Computed values

| Compound | Symmetry | Case | Functional | Result |
|---|---|---|---|---|
| Cr3WB4 | Pc | -1.2% biaxial strain in the (001) plane | PBEsol | mean density of states in a window of roughly ±0.4 eV centred on EF 0.564 states/eV per atom; strain energy per atom 5.478 meV per atom; average in-plane stress (tensile positive) -8.338 GPa |
| TiFeIrZn | F-43m | spins up-up-down-down | r2SCAN | mean density of states in a window of roughly ±0.4 eV centred on EF 0.787 states/eV per atom; largest on-site spin moment 2.743 Bohr magnetons |
| monoclinic LaCe2Sn3Bi6 | No. 12 | [010] axis strained uniaxially by +2% | HSE06 | mean density of states in a window of roughly ±0.4 eV centred on EF 0.719 states/eV per atom |
| In3S4 | Fd-3m | +0.5% uniaxial strain along [001] | r2SCAN | mean density of states in a window of roughly ±0.4 eV centred on EF 0.329 states/eV per atom; strain energy per atom 0.055 meV per atom; applied uniaxial stress (σ > 0 for tension) 0.145 GPa |
| trigonal WTiCo8Al2 | No. 156 | - | HISS | mean density of states in a window of roughly ±0.4 eV centred on EF 0.348 states/eV per atom; spin polarisation near the Fermi level -6.88 %; largest on-site spin moment 1.949 Bohr magnetons |
| cubic copper manganite | No. 227 | tetrahedral spin order | WC | mean density of states in a window of roughly ±0.4 eV centred on EF 0.644 states/eV per atom; largest on-site spin moment 2.190 Bohr magnetons; ΔE vs. the calculation with initially parallel spins 96.53 meV per Mn atom |
| triclinic Ba4Cu2Au | No. 2 | ordered, space group C2/m | HSE06 | mean density of states in a window of roughly ±0.4 eV centred on EF 0.650 states/eV per atom |
| Pt5S3Se6Te | P3m1 | +0.75% biaxial strain in the (0001) plane | rev-vdW-DF2 | mean density of states in a window of roughly ±0.4 eV centred on EF 0.295 states/eV per atom; strain energy per atom 1.249 meV per atom; average in-plane stress (tensile positive) 1.292 GPa |
| orthorhombic Pt10PbSi | No. 47 | - | r2SCAN+rVV10 | mean density of states in a window of roughly ±0.4 eV centred on EF 0.730 states/eV per atom |
| trigonal InAl5P3Sb3 | No. 156 | under biaxial strain of -1.6% in the (0001) plane | r2SCAN | mean density of states in a window of roughly ±0.4 eV centred on EF 0.068 states/eV per atom; strain energy per atom 5.763 meV per atom; average in-plane stress (tensile positive) -2.249 GPa |
| cubic MoMnAs | No. 215 | - | AM05 | mean density of states in a window of roughly ±0.4 eV centred on EF 0.476 states/eV per atom |
| monoclinic La6P2SbAs3 | No. 8 | - | HSE06 | mean density of states in a window of roughly ±0.4 eV centred on EF 0.079 states/eV per atom |